short-circuited Mo(110)/Pca2_1-HfO2(001)/Mo(110) heterostructure, 8 cation planes thick, bcc Mo strained to fit the film, abrupt single-domain model, polarization counted from cubic fluorite, with 1 O added for each outermost cation at its top interface, polarized toward the top interface by PBEsol with a finer k-mesh on r2SCAN+rVV10 geometries (remark: the same calculation in HSE06 missed its lab check) -> electron barrier (interface that the polarization points away from) 1.59 eV, electron barrier (interface that the polarization points toward) 1.63 eV, hole barrier (interface that the polarization points away from) 2.77 eV, hole barrier (interface that the polarization points toward) 2.74 eV
beta-Si3N4, (O_N–Si_N) defect complex, charge -1, spin 1/2, on the N site with 3 Si at a mean 1.74 Å and the N site with 3 Si at a mean 1.74 Å, about C1 symmetry, nucleus: Si with 3 N at 1.75 to 1.78 Å, with the most spin by hybrid DFT (HSE06) -> net spin on the atom (in its Voronoi cell) 0.411 electrons, net s spin on the atom (in its PAW sphere) 0.113 electrons, net p spin on the atom (in its PAW sphere) 0.142 electrons, net d spin on the atom (in its PAW sphere) 0.003 electrons
hydroxylated monoclinic ZrO2(-111), with 4.5 bridging OH per nm², N atom (bonded to 2 C and Si) of intact adsorbed SiH3(NiPr2), coverage 0.75 per nm² by HSE06 ΔSCF on r2SCAN+rVV10 geometries (remark: its lab check passed, but had no case like this; a bond of the surface opens) -> core-level N 1s binding energy (from the vacuum level of the adsorbate-free surface, calibrated to one measured line) 402.00 eV
ordered Hf0.5Zr0.5O2 (Pc), (Y_Zr–V_O) defect complex, polar orthorhombic phase, Hf and Zr in alternate (001) planes, charge 0, spin 1/2, on the O site with 1 Hf and 2 Zr at a mean 2.11 Å, about C1 symmetry, nucleus: Hf with 7 O at 2.04 to 2.27 Å, 3.52 Å from the atom with the most spin by DD-PBE0 on HSE06 geometries -> net spin on the atom (in its Voronoi cell) 0.005 electrons
single-layer CuInP2Se6 with the CuInP2S6 structure, +2% in-plane biaxial strain, relaxation started from the polar phase, upward polarization by DFT-LDA (remark: not checked against measurements) -> lattice constant 6.429 Å, thickness between its outer atomic planes 3.42 Å, out-of-plane 2D polarization (positive upward) 2.73 pC/m, electrostatic potential step (vacuum above minus below) 0.308 V, mean in-plane 2D stress (positive if tensile) 1.64 N/m
the gas-phase protolysis SiH(N(CH3)2)3 + N2H4 → SiH(N(CH3)2)2(NHNH2) + HN(CH3)2 by PBE0-D3(BJ)//ωB97X-D3(BJ) (remark: the same calculation in ωB97M-V missed its lab check on activation energies) -> activation enthalpy at 298 K (from separated reactants, singlet path) 93.8 kJ/mol
bare Ge(100), with buckled dimers (p(2×2)), band of the scissor of CH2 bonded to C and N (mixed with the antisymmetric deformation of CH3 bonded to N; antisymmetric deformation of CH3 bonded to C; 4 modes per cell) at the reacting site after the step Hf(NEtMe)4 → Hf(NEtMe)3* + NEtMe*, 1.3 nm² cell by rev-vdW-DF2 (remark: the product may have lower forms) -> harmonic wavenumber (intensity-weighted mean) 1431 cm-1
reaction HCOOH* → HCO* + OH* on Ir(211) precovered with 1.6 (MeCp) per nm², surface cell area 1.82 nm² by optB88-vdW//rev-vdW-DF2 (remark: the same calculation in rev-vdW-DF2 missed its lab check on clean surfaces' barriers) -> activation barrier from the adsorbed reactant 0.45 eV, reverse activation barrier from the separately adsorbed products 1.30 eV